First-principles data

DFT (r2SCAN) gives an additional Cl atom in a-Ru₅₀Ta₅₀ (in one cell, at the highest saddle of the easiest endless path, with nearby atoms Ru 2.32, Ta 2.39, Ru 2.49, Ru 2.50, Ta 2.60, Ta 2.61 Å away, without zero-point energy) (remark: not checked against measurements; for H in metallic glasses such barriers are mostly above the measured ones; a learned potential made the glass) an activation energy of permeation (per atom, from Cl2 gas) of 2.89 eV and an activation energy of diffusion of 2.14 eV.